Calculated properties

r2SCAN ΔSCF on r2SCAN+rVV10 geometries predicts that an Al atom (in C3H10AlN2O; bonded to O and N, and to 3 N of the surface) of the adsorbed product of the step N-AlMe(OiPr)* + N2H4 → N-Al(OiPr)(NHNH2)* + CH4 (earlier: AlMe2(OiPr) monomer binds at N-H and loses Me as CH4) on (NH$_{2}$ + H)/AlN(10$\bar{1}$0) (one Al-NH$_{2}$ bond per top Al, one N-H bond per top N) (coverage 1.08 per nm²) (remark: not checked against measurements; the product may have lower forms) has a core-level Al 2p3/2 binding-energy shift (relative to Al bonded to O and 2 C in gaseous AlMe2(OiPr)) of -1.77 eV, an initial-state part of the Al 2p3/2 shift (relative to Al bonded to O and 2 C in gaseous AlMe2(OiPr)) of -0.36 eV and a final-state (screening) part of the Al 2p3/2 shift (relative to Al bonded to O and 2 C in gaseous AlMe2(OiPr)) of -1.41 eV.